First-principles data

Q: What does ωB97M-V//ωB97X-D3(BJ) give for gaseous Ti(CH2tBu)Cl2 (name: dichloro(neopentyl)titanium) (remark: not checked against measurements)?
A: The IE_ad (rearranged cation structure) is 7.14 eV.

Task: estimate the PBEsol on HSE06 geometries result for the N–Sc complex (NO–ScZr) in monoclinic ZrO2 (P21/c) (defect charge +1, S = 1/2, O position (3 × Zr, d_avg = 2.09 Å), ~C1 point symmetry).
Answer: total nitrogen spin population 0.71 electrons, total oxygen spin population 0.26 electrons, total scandium spin population 0.00 electrons and total zirconium spin population 0.03 electrons

Task: estimate the r2SCAN meta-GGA result for an unsupported 0.4-nm-thick nanosheet with (001) faces, made of Pt2Si (I4/mmm) (conduction along [110] at 300 K, 3 layers of atoms, each face ending in silicon) (remark: not checked against measurements).
Answer: ballistic conductance per width G/W at -0.2 eV relative to the Fermi level 1.44 G₀/nm, ballistic conductance per width G/W at -0.1 eV relative to the Fermi level 1.47 G₀/nm, ballistic conductance per width G/W at +0.1 eV relative to the Fermi level 1.58 G₀/nm and ballistic conductance per width G/W at +0.2 eV relative to the Fermi level 1.61 G₀/nm

Task: estimate the r2SCAN+rVV10 result for the band of the wag of CH2 bonded to C and N (mixed with the umbrella of CH3 bonded to C; one mode per cell) at the reacting site after the step Ge-H* + Hf(NEtMe)4 → Ge-NEtMe* + HfH(NEtMe)3 on hydrogen-terminated germanium (100)-(2×1) with one hydrogen atom at each end of every dimer (cell area 1.3 nm²) (remark: the product may have lower forms).
Answer: ω_harm 1371 cm⁻¹

Task: estimate the vdW-DF2 result for N2 adsorbed on the bare (111) facet of Al (molecular adsorbate, areal density 0.91 nm⁻²) (remark: the same calculation in r2SCAN+rVV10 missed its lab check).
Answer: ΔE_ads (negative means binding) -0.10 eV

Q: What does r2SCAN+rVV10 give for a bilayer of GaSe-type GaInSe2 (Se-Ga-In-Se from the bottom) with its upper layer shifted 7/12 of the cell's long diagonal from AbbA AccA stacking (sites lettered from the bottom, anions in capitals, AbbA BaaB is at 1/3) (remark: not checked against measurements)?
A: The stacking energy relative to AbbA BaaB is 10.43 meV per unit cell, the vdW gap d_vdW (atomic plane to atomic plane) is 3.276 Å and the Δφ (electrostatic potential in vacuum, above minus below) is -494.1 mV.

Q: What does HSE06 on r2SCAN geometries give for an In atom (bonded to 5 O; 2.68 Å from the defect) at interstitial H (charge +1; as a hydroxyl; nearest metals Zn at 2.3 Å, Ga at 2.5 Å, Zn at 2.5 Å, In at 2.7 Å and Ga at 2.9 Å) in amorphous In-Ga-Zn oxide (In:Ga:Zn = 2:1:2) (remark: such values missed their lab check, which had only other elements; a learned potential made the glass)?
A: The C_Q (e²qQ/h) of ¹¹⁵In is -165 MHz.

Task: estimate the r2SCAN+rVV10 result for the band of the O-H stretch of OH bonded to Hf (one mode per cell) at the reacting site before the step O-H* + Si(nPr)Cl3 → O-Si(nPr)Cl2* + HCl on hydroxylated (-111) face of monoclinic-phase HfO2 with singly coordinated OH at 2.3 nm⁻² and bridging OH at 2.3 nm⁻² (cell area 1.3 nm²).
Answer: average length of the stretching bonds 0.961 Å and longitudinal interatomic force constant (Cartesian IFC) of the bond 49.7 eV/Å²

Task: estimate the r2SCAN meta-GGA result for an Ir dopant on a Sn site (IrSn) in rutile SnO2 (M_tot = 1 μ_B at q = +2, M_tot = 2 μ_B at q = +1) (remark: one charge would lose its carrier to a band; such values missed their lab check).
Answer: effective vibrational quantum ħΩ at charge +2 along the generalized coordinate Q between charge states +2 and +1 39 meV, reorganization energy in charge state +1, from the optimized geometry of charge state +2 0.62 eV, SHR in charge state +1, from the geometry of charge state +2 12, effective vibrational quantum ħΩ at charge +1 along the generalized coordinate Q between charge states +2 and +1 42 meV and full width at half maximum of the emission band at 0 K for electron capture at charge +2 0.45 eV

Task: estimate the binary-encounter-Bethe (BEB) theory on Hartree-Fock orbitals with an ωB97M-V threshold result for gaseous SnH2(tBu) (name: (tert-butyl)dihydridotin) (remark: this method missed its lab check).
Answer: peak total electron-impact ionisation cross-section 15.6 Å²

Task: estimate the optB88-vdW on rev-vdW-DF2 geometries result for an ordered monolayer of the alcohol C18H38O (R-OH → RO* + ½ H2, R = octadecyl) on unmodified cobalt (0001) (molecules packed at 5.44 per nm², 2 to a cell) (remark: not checked against measurements; uncertain by about 0.2 μB).
Answer: adsorption-induced change in the spin magnetic moment of the ferromagnetic slab -0.1 μB per molecule

Q: What does r2SCAN on r2SCAN+rVV10 geometries give for intact adsorbed ZrCp(NMe2)3 on α-cristobalite SiO2(101) with 4.9 Q³ silanols/nm² (adsorption density 0.61 nm⁻²) (remark: at best metastable, as a reacted form is lower)?
A: The change in the vacuum energy level from the adsorbate-free to the adsorbate-covered surface is -1.02 eV.

Q: What does r2SCAN+rVV10//rev-vdW-DF2 give for the reaction SiBr2Cl* → SiBrCl* + Br* on Sc/Si-terminated ScSi(010) (axes c < a < b) (remark: the same calculation in rev-vdW-DF2 missed its lab check; the saddle has no imaginary mode on a rigid slab; the barrier may be too low, as DFT didn't follow the whole path)?
A: The activation barrier relative to the adsorbed reactant is 0.02 eV.

Task: estimate the RPBE//rev-vdW-DF2 result for CH3OH(ads) on CH2CHCHCH2-precovered Mo(110) with a CH2CHCHCH2 areal density of 1.8 × 10^14 cm⁻² (surface cell area 1.12 nm²) (remark: the same calculation in rev-vdW-DF2 missed its lab check on clean surfaces; the layer has a lower arrangement that the search missed).
Answer: binding energy to the surface (negative if bound) -0.05 eV and ΔE_ads relative to the clean surface (positive = weaker adsorption) 0.23 eV

Q: What does r2SCAN meta-GGA give for C on O's site next to Si on Hf's site in HfZrO4 (Pc) (polar orthorhombic phase, Hf and Zr in alternate (001) planes, charge +2, at a 4-fold site of O, C1 symmetry, local vibrational mode: the highest of 3) (remark: its lab check passed, but had no case like this)?
A: The harmonic vibrational frequency shift on substituting ¹³C for the defect's ¹²C is -26.9 cm⁻¹, the ²⁸Si→³⁰Si isotope shift of the harmonic frequency for the defect's Si atom is -2.5 cm⁻¹ and the ¹⁶O → ¹⁸O isotope shift of the harmonic frequency for an O atom 1.44 Å from the defect C atom is -8.2 cm⁻¹.

Q: What does HSE06 hybrid DFT give for substitutional Y (YC) in cubic diamond (C) (charge 0, spin 1/2, about Cs symmetry, nucleus: C with 4 C at 1.50 to 1.56 Å, 2.16 Å from the atom with the most spin, mean of 2 alike)?
A: The smallest-magnitude principal component of the carbon-13 HFC tensor is 7.05 MHz, the ¹³C hyperfine tensor eigenvalue with the second-largest absolute value is 7.17 MHz, the largest-magnitude principal value of the ¹³C hyperfine tensor is 11.7 MHz and the part of the ¹³C hyperfine constant a_iso due to core-electron spin polarization is -0.75 MHz.